Simulation summary

Task: estimate the rev-vdW-DF2//r2SCAN+rVV10 result for the etch step (*O)2SiF2 + H2O(g) + H2O(g) → (*O)SiF2(OH) + *OH + H2O(g) (H2O breaking the Si-O back bond, with a second H2O as the proton's relay) on α-quartz SiO2(0001) with 9.7 geminal silanols per nm² (1.44 nm² cell) (remark: r2SCAN+rVV10 missed its lab check on barriers).
Answer: activation barrier (from the adsorbed state) 1.36 eV, transition-state energy (relative to the separated reactants) 0.19 eV and reverse barrier (from the adsorbed products) 0.70 eV